Calculated properties

Compound  Symmetry  Theory  Resistivity × MFP, worst axis [×10⁻¹⁶ Ω m²]
La$_2$Pt$_3$P  Fmmm  r²SCAN  47.7